compound, system, theory, remark, result
the gas-phase ion-pair formation e⁻ + BCl(OtBu) → B(OtBu)⁺ (as loosely held pieces) + Cl⁻ + e⁻, -, ωB97M-V//ωB97X-D3(BJ), not checked against measurements, 0 K thermochemical threshold energy 7.67 eV
polar orthorhombic HfO2 (space group 29) with cation-site La at 6.25% and compensating O vacancies on 1.56% of the O sublattice, "(111) film, +2% biaxial strain, Hf30La2O63 SQS cell, single domain, axis 1 = long axis, axis 3 ∥ P (fluorite reference)", DFT (LDA), not checked against measurements, C11 325 GPa; C22 365 GPa; C33 365 GPa; C23 119 GPa; C13 98 GPa; C12 121 GPa